| Crystal | System | Theory | Remark | Total magnetic moment in charge state +2 [Bohr magnetons] |
|---|---|---|---|---|
| baddeleyite (zirconium oxide) | Ta_Zr-Al_Zr associate | HSE06 | the host may rearrange around Al_Zr–Ta_Zr(+2) | 2 |